Calculated properties

Formula  Space group  Case  Theory  Remark  Result
gaseous InMe2(SiH3)  -  name: dimethyl(silyl)indium  binary-encounter-Bethe (BEB) theory on G0W0 levels//ωB97X-D3(BJ)  not checked against measurements  total electron-impact ionization cross section at 10 eV 0.301 Å²; total electron-impact ionization cross section at 12 eV 1.04 Å²; total electron-impact ionization cross section at 15 eV 3.13 Å²; total electron-impact ionization cross section at 20 eV 6.99 Å²; total electron-impact ionization cross section at 30 eV 12.1 Å²; total electron-impact ionization cross section at 50 eV 15.7 Å²
fluorinated monoclinic HfO2(-111) surface (18.3 F/nm²)  -  adsorbed atomic O, coverage 0.76 per nm²  r²SCAN on r²SCAN+rVV10 geometries  the surface is metastable, as it has a lower form; a bond of the surface opens  adsorbate-induced vacuum level shift relative to the adsorbate-free surface -0.23 eV
TaN  P-62m, #189  Ca impurity, rich limits set by the pure elements or spontaneous vacancies, ignoring other compounds  optB86b-vdW on r²SCAN geometries  the same calculation in r2SCAN missed its lab check; may not be converged with the cell's size; this route is in doubt  equilibrium activation energy Q for diffusion via Ta vacancies in the Ta-rich limit, measured from its lowest-energy site 7.00 eV; Q (V_Ta mechanism, equilibrium, N-rich, from the most stable site) 4.32 eV
RuO2/o-Hf0.5Zr0.5O2/RuO2 stack in short circuit ((001)-oriented Pca2_1 film, O-terminated (100) electrodes)  -  8 cation planes thick, ordered alloy, rutile RuO2 strained to fit the film, abrupt single-domain model, polarization counted from cubic fluorite, with 1/2 H added for each outermost cation at its top interface, polarized away from the top interface  RPBE on r²SCAN+rVV10 geometries  not checked against measurements; sensitive to spin  out-of-plane E-field in the film (negative if depolarizing) -5.7 MV/cm
orthorhombic HfO2 (Pca21, No. 29) with 6.25% of its cations replaced by Sr, one (001) cation plane being filled before the adjacent one is started, and 3.12% of its O sites left vacant to balance the charge  -  stress-free, Hf30Sr2O62 cell, uniform polarization reversal with oxygen crossing the cation planes, through Pbcm  DFT (PBEsol)  the same calculation in r2SCAN+rVV10 missed its lab check; real films switch at far lower fields  theoretical intrinsic coercivity from the steepest slope of the polarization-reversal path, forward 21.1 MV/cm; intrinsic E_c from the steepest slope of the path (backward) 20.1 MV/cm
amorphous In-Ga-O with In:Ga = 1:5  -  In atom (bonded to 6 O; 3.67 Å from the defect) at an O vacancy holding two H (charge 0; as two H on metals; the missing O was bonded to 3 Ga; nearest metals Ga at 2.0 Å, Ga at 2.1 Å, Ga at 2.5 Å, Ga at 3.4 Å and In at 3.5 Å)  DFT (r2SCAN)  not checked against measurements; a learned potential made the glass; with the core hole its sign may differ  In 1s BE shift (initial state only) vs. mean In BE of the defect-free film 0.04 eV; initial-state indium 1s core-electron binding energy minus that of the same atom without the defect -0.02 eV
alpha-quartz SiO2  P3221  C on Si's site next to interstitial K, in its lowest form at each charge  hybrid DFT (HSE06)  depends on the cell's size; not checked against measurements  lowest eigenvalue of the elastic dipole tensor in charge state +1, with the Fermi level at the VBM (positive for lattice expansion) -7.6 eV; elastic dipole tensor, middle principal component, q = +1, E_F at VBM, positive if the defect expands the lattice -6.0 eV; maximum eigenvalue of the elastic dipole tensor P_ij for q = +1 and E_F = E_VBM (positive = expansive) 2.0 eV
substitutional W on the Al sublattice at the (211) twin boundary of θ-CuAl2  -  2.71 solute atoms per nm²  r²SCAN + Landauer transport  this method missed its lab check on pure metals' clean boundaries; may include another fault beside the boundary; may not be converged  increase in resistance-area product over the clean boundary 0.347 fΩ m²; area-normalized resistance 1.26 fΩ m²; average probability of electron reflection 54.5 %; Landauer G/A 0.4326 ×10¹⁵ S/m²